USbSe in P4/nmm, (100) surface, 4.1 Å film by GGA-PBEsol (remark: doubtful: differences from other cells or methods may come from unequal k-meshes, smearings or other settings) -> maximum atom-resolved spin moment 2.289 Bohr magnetons
rhombohedral AgCuF$_6$ (silver copper fluoride) in R$\bar{3}$, (11$\bar{2}$0) facet, 7.9 Å thick film by PBEsol+U -> maximum atom-resolved spin moment 0.001 Bohr magnetons